rev-vdW-DF2 gives H transfer to the surface (SiH4* → SiH3* + H*) on the Si-terminated Mo3Si(110) slab with a preadsorbed Cl layer of 8.9 atoms nm⁻² (slab cell with a surface area of 1.35 nm²) (remark: the layer rearranges into a higher form than its reference, and a lower one may exist) a TS Si···H distance (bond cleavage) of 2.28 Å, a transition-state imaginary-mode wavenumber with immobile slab atoms, sign dropped of 512 cm^-1, a net adsorbate charge at the transition state from Bader analysis of -0.45 e and a ΔE_ZPE‡ for the forward reaction of -0.04 eV.

rev-vdW-DF2 predicts that the reaction SiHCl3* → SiCl3* + H* on Si-terminated CoSi2(111) precovered with 4.0 (Cp) per nm² (slab cell with a surface area of 1.49 nm²) (remark: the layer has a lower arrangement that the search missed; the barrier may be too low, as DFT didn't follow the whole path) has a TS Si···H distance (bond cleavage) of 2.15 Å, a transition-state imaginary-mode wavenumber with immobile slab atoms, sign dropped of 544 cm^-1, a net adsorbate charge at the transition state from Bader analysis of -0.66 e and a ΔE_ZPE‡ for the forward reaction of -0.16 eV.